First-principles data

amorphous SiO2 with 4.1 OH per 100 Å² of surface, reaction [C5H13O2Si]* + Mo(cht)(CO)3 → [C5H13O2Si]Mo(cht)(CO)2* + CO (Mo(cht)(CO)3 = tricarbonyl(cycloheptatriene)molybdenum) at a full inhibitor layer of trimethoxy(propyl)silane (bound by Si(nPr)(OMe)3 + H* → SiC5H13O2* + CH4O; 2.8 per nm²), less one molecule per cell,, in-plane cell area 1.45 nm² by HSE06-D3(BJ)//r²SCAN+rVV10 (remark: not checked against measurements; one patch of a glass that a learned potential made; the slab has a lower form) → adsorbed-product state energy with respect to the isolated reactants 0.68 eV, overall energy change of reaction from isolated reactants to isolated products 0.82 eV
bare Mo(110), reaction MoCl5 → MoCl4* + Cl* at a full inhibitor layer of hexafluoroacetylacetone (enol) (bound by Hhfac → C5HO2F6* + ½ H2; 2.6 per nm²), less one molecule per cell,, 1.54 nm² cell by rev-vdW-DF2//r²SCAN+rVV10 (remark: not checked against measurements; other bonds change too) → adsorbed-product state energy with respect to the isolated reactants -4.99 eV
Co(CH2CHCH2)* → Co* + CH2CHCH2* on the Co(0001) surface by optB88-vdW//rev-vdW-DF2 (remark: this method puts whole depositions too far uphill) → ΔE_rxn (species adsorbed separately) -0.12 eV
CH3CH2NHCH3(a) → CH3NHCH2CH2(a) + H(a) on NiSi(111)-Ni/Si by rev-vdW-DF2 (remark: not checked against measurements) → ΔE_rxn (species adsorbed separately) -0.48 eV
bare W(110), reaction [C6H5N]H* + Mo(NtBu)2(NMe2)2 → [C6H5N]Mo(NtBu)2(NMe2)* + HNMe2 (Mo(NtBu)2(NMe2)2 = bis(tert-butylimido)bis(dimethylamido)molybdenum) at a full inhibitor layer of aniline (bound by aniline → C6H6N* + ½ H2; 2.0 per nm²), 1.48 nm² cell by r²SCAN+rVV10 (remark: not checked against measurements) → adsorbed-product state energy with respect to the isolated reactants -1.22 eV, overall energy change of reaction from isolated reactants to isolated products -1.23 eV
dissociation of adsorbed Ta(NH2)F2 to adsorbed TaF2 and NH2 on N-terminated ε-TaN(10-11) by r²SCAN+rVV10//rev-vdW-DF2 (remark: this method puts whole depositions too far uphill) → ΔE_rxn (species adsorbed separately) -0.22 eV
bare Si(100), with buckled dimers (p(2×2)), reaction Hf(NEtMe)4 → Hf(NEtMe)3* + NEtMe* (dissociative adsorption), 1.18 nm² cell by rev-vdW-DF2//r²SCAN+rVV10 (remark: not checked against measurements; other bonds change too) → E(product) − E(separated reactants) -3.36 eV
AlClF(a) → AlF(a) + Cl(a) on IrAl(110)-Al/Ir by r²SCAN+rVV10//rev-vdW-DF2 (remark: this method puts whole depositions too far uphill) → ΔE_rxn (species adsorbed separately) 0.24 eV
the reaction CHCHCHC* → CHCHC* + CH* on Si-terminated ZrSi2(021) (axes c < a < b) by rev-vdW-DF2 (remark: not checked against measurements) → ΔE_rxn (species adsorbed separately) -0.64 eV
amorphous Si3N4 with 4.3 NH2 and 4.3 NH per nm², reaction N-H* + HfCl4 → N-HfCl3* + HCl at a full inhibitor layer of butyltrihydroxysilane (bound by Si(nBu)(OH)3 + NH2* → SiC4H11O3* + NH3; 3.4 per nm²), less one molecule per cell,, 1.16 nm² cell by r²SCAN+rVV10 (remark: not checked against measurements; its edge-sharing tetrahedra may be unusually reactive; one patch of a glass that a learned potential made; the reference layer relaxed to a lower form; the separated products may be too high; the slab has a lower form) → overall energy change of reaction from isolated reactants to isolated products 0.60 eV
RuO(hfac)(a) → RuO(a) + hfac(a) on the ruthenium (0001) surface, hfac: hexafluoroacetylacetonate by RPBE//rev-vdW-DF2 (remark: this method puts whole depositions too far uphill) → ΔE_rxn (species adsorbed separately) -0.27 eV
hydrogenated amorphous silicon carbonitride (SiCN:H) with 39% H (modelled as Si36N22C28H54), reaction Si-H + NH3 → Si-NH2 + H2 of one molecule with one Si-H bond, at one 1.49 Å bond picked for a low transition state, with the attacked Si bonded to 1 H, 1 N and 2 C, and the leaving H to 1 Si by rev-vdW-DF2 on r²SCAN+rVV10 geometries (remark: the same calculation in r2SCAN+rVV10 missed its lab check on reaction energies; the glass is a bond-switching model) → reaction energy E_rxn (w.r.t. the isolated molecule and bare glass, by-product outgassed, negative if downhill) -0.59 eV